Compound  Space group  Method  ωLO,max [cm-1]
tetragonal CoNiCaF6  No. 102  r²SCAN+U and HSE06  532
rhombohedral Cr2ScBiO6  No. 146  r²SCAN+U and HSE06  707
GaSe2  P-1  r²SCAN and r²SCAN+rVV10  309
MoO(SO4)  P-1  r²SCAN+U and HSE06  1264
monoclinic RhYLa2O6  No. 14  r2SCAN meta-GGA  635
orthorhombic UK2Br5  No. 62  r²SCAN+U and PBEsol+U  165
tetragonal TiMg2O4  -  r2SCAN meta-GGA  782
monoclinic WSn2O5  No. 14  r²SCAN and r²SCAN+rVV10  945